DFT results

Within GFN1-xTB (tight binding), GaB5N5P in P3m1 (-1.2% biaxial strain in the (0001) plane) (remark: doubtful: it relaxed to a cell whose proportions differ from the given one's by over 8%) is found to have a density of states within about 0.4 eV of the Fermi level of 0.288 states/eV per atom, an energy relative to the unstrained cell of 1.062 meV/atom and a mean in-plane stress, positive in tension of -4.335 GPa.